Computed values

a-HfO2 with a surface OH coverage of 6.7 per nm², reaction [C7H7N]H* + Hf(NMe2)4 → [C7H7N]Hf(NMe2)3* + HNMe2 (Hf(NMe2)4 = tetrakis(dimethylamido)hafnium) at a full inhibitor layer of p-toluidine (bound by toluidine + OH* → C7H8N* + H2O; 4.2 per nm²), less one molecule per cell,, 1.19 nm² supercell / ωB97M-V//r2SCAN+rVV10 (remark: not checked against measurements; an unconfirmed saddle; one patch of a glass that a learned potential made; other bonds change too) / energy of the transition state with respect to the separated reactants: 0.94 eV / reaction barrier from the adsorbed state: 2.06 eV
pristine (100) surface of TiN, reaction Ru(EtCp)(NC4H4) → C11H12NRu* + H* (by C-H scission, on the surface's metal atoms; Ru(EtCp)(NC4H4) = (ethylcyclopentadienyl)(pyrrolyl)ruthenium) at a full inhibitor layer of butanethiol (bound by BuSH → C4H9S* + ½ H2; 5.6 per nm²), 1.78 nm² supercell / r2SCAN+rVV10 (remark: not checked against measurements; a structure isn't fully relaxed; from a constrained structure, not a true saddle; the inhibitors move aside, over an unknown barrier; the reference layer relaxed to a lower form) / energy of the transition state with respect to the separated reactants: 5.88 eV / inhibitor-induced shift in transition-state energy (inhibited minus uninhibited surface, each at its best site): 6.41 eV
bare (110) face of tungsten, (cyclopentadienyl)tris(dimethylamido)hafnium adsorbed on a full inhibitor layer of benzenethiol (bound by PhSH → C6H5S* + ½ H2; 2.0 per nm²), 1.48 nm² supercell / r2SCAN+rVV10 / d(H_mol···S_inh), shortest: 2.86 Å / z-position of the precursor Hf relative to the top heavy atom of the undisturbed layer: 4.1 Å / net Bader charge on the adsorbed molecule: -0.01 e
bare TaN(100), cubic phase, distorted, butanal adsorbed, 1.54 nm² supercell / rev-vdW-DF2//r2SCAN+rVV10 (remark: not checked against measurements; a bond of the adsorbed molecule is much longer than in the gas; its electronic state is in doubt; the ideal slab's distortion is peculiar to this cell) / molecular adsorption energy (negative if bound): -2.28 eV
(101) surface of α-cristobalite SiO2 with an areal chlorine density of 4.9 nm⁻², bis(ethylbenzene)molybdenum adsorbed, 1.63 nm² supercell / optB88-vdW//r2SCAN+rVV10 (remark: not checked against measurements) / molecular adsorption energy (negative if bound): -0.88 eV
bare (0001) face of ruthenium, reaction HfCp(NMe2)3 → C11H22HfN3* + H* (by C-H scission; HfCp(NMe2)3 = (cyclopentadienyl)tris(dimethylamido)hafnium) at a full inhibitor layer of butyl(dimethylamino)dimethylsilane (bound by SiMe2(nBu)(NMe2) → SiC8H20N* + ½ H2; 1.9 per nm²), 1.57 nm² supercell / optB88-vdW//r2SCAN+rVV10 (remark: not checked against measurements; a product has no bond to the surface, and might desorb; the inhibitors move aside, over an unknown barrier) / ΔEr for forming the adsorbed products from the non-interacting reactants: -0.27 eV
bare (110) face of molybdenum, reaction MoCl5 → MoCl4* + Cl* at a full inhibitor layer of phenylphosphonic acid (bound by PhPO3H2 → PC6H6O3* + ½ H2; 2.0 per nm²), 1.54 nm² supercell / r2SCAN+rVV10 (remark: not checked against measurements; other bonds change too; the inhibitors move aside, over an unknown barrier) / ΔEr for forming the adsorbed products from the non-interacting reactants: -3.61 eV
Si(100)-(2×1), with one Cl on each dimer atom, Si3H8 adsorbed, 1.18 nm² cell, gas at 10 Pa / transition-state theory on HSE06-D3(BJ)//r2SCAN+rVV10 (remark: not checked against measurements) / log10 of the equilibrium fractional coverage by the intact molecule at 250 °C, ignoring reactions: -8.8
a-Al2O3 with a surface OH coverage of 7.2 per nm², reaction O-[C4H11Si]* + MoO2Cl2 → O-MoOCl2(O[C4H11Si])* at a full inhibitor layer of butylsilane (bound by SiH3(nBu) + H* → SiC4H11* + H2; 2.7 per nm²), less one molecule per cell,, 1.11 nm² supercell / r2SCAN+rVV10 (remark: not checked against measurements; one patch of a glass that a learned potential made; the slab has a lower form) / ΔEr for forming the adsorbed products from the non-interacting reactants: -1.17 eV
amorphous Si3N4 with 4.3 NH2 and 4.3 NH per nm², carrying the product of N-H* + Ru(EtCp)(NC4H4) → N-Ru(EtCp)* + pyrrole, H2 adsorbed, 1.16 nm² slab cell, gas phase at 10 Pa / transition-state theory on r2SCAN+rVV10 (remark: not checked against measurements; one patch of a glass that a learned potential made; the precursor's own reaction is doubtful; the slab has a lower form) / log10 of the equilibrium fractional coverage by the intact molecule at 250 °C, ignoring reactions: -7.7
bare (111) face of copper, reaction Hf(OiPr)4 → Hf(OiPr)3* + OiPr* (Hf(OiPr)4 = tetraisopropoxohafnium) at a full inhibitor layer of acetic acid (bound by AcOH → C2H3O2* + ½ H2; 6.7 per nm²), 1.48 nm² supercell / optB88-vdW//r2SCAN+rVV10 (remark: not checked against measurements; a higher saddle may lie on the way; a surface atom is drawn up, over an unknown barrier; from a constrained structure, not a true saddle; the inhibitors move aside, over an unknown barrier) / energy of the transition state with respect to the separated reactants: 1.26 eV / reaction barrier from the adsorbed state: 2.33 eV / inhibitor-induced shift in transition-state energy (inhibited minus uninhibited surface, each at its best site): 2.37 eV
bare Co(0001), reaction CCTBA → C12H9Co2O6* + H* (by C-H scission; CCTBA = dicobalt hexacarbonyl tert-butylacetylene), 1.47 nm² cell / optB88-vdW//r2SCAN+rVV10 (remark: not checked against measurements) / ΔEr for forming the adsorbed products from the non-interacting reactants: -4.45 eV